Crystal, Symmetry, Case, Theory, Remark, Specific surface energy [J m-2], experiment
KCuH2, "C2/m, No. 12", "(110)-oriented surface, 12.5 Å slab", r²SCAN, -, 0.4, -
Pd2Ni, "I4/mmm, No. 139", "(001)-oriented surface, 16.3 Å slab", GGA-PBEsol, -, 1.8, -
PdNi2P, "Cmcm, No. 63", "(010)-oriented surface, 8.3 Å slab", r²SCAN, -, 1.7, -
Ti2Cr2C3, "C2/m, No. 12", "(110)-oriented surface, 11.3 Å slab", HSE12s, doubtful: it includes the strain energy of another functional's geometry, 2.9, -
Au5Ag2Cu, "I4/mmm, No. 139", "(100)-oriented surface, 6.0 Å slab", GGA-PBEsol, -, 1.3, -
CoPTe, "P21/c, No. 14", "(010)-oriented surface, 5.8 Å slab", PET-OMat-S (machine-learned potential), -, 0.8, -
MgLa2Zn, "P4/mmm, No. 123", "(110)-oriented surface, 5.3 Å slab", HSE, doubtful: it includes the strain energy of another functional's geometry, 0.8, -
In2Ga2N3As, "R3m, No. 160", "(11-20)-oriented surface, 3.5 Å slab", r²SCAN, -, 0.7, -
Hf4TiN4, "I4/m, No. 87", "(001)-oriented surface, 9.0 Å slab", TM, doubtful: it includes the strain energy of another functional's geometry, 1.9, -
Nb3W3Mo2, "Immm, No. 71", "(100)-oriented surface, 9.0 Å slab", r2SCAN+D3(BJ)-ATM, -, 3.2, -
Pd2In3, P-3m1, "(11-20) surface, 6.8 Å film", MACE-MPA-0 (machine-learned potential), -, 0.7, -
A15 Fe, -, "(001)-oriented surface, 9.4 Å slab", HSE, doubtful: it includes the strain energy of another functional's geometry, 2.0, Fe (Im-3m): mean surface energy = 2.1 J/m² (generally measured just below the melting point)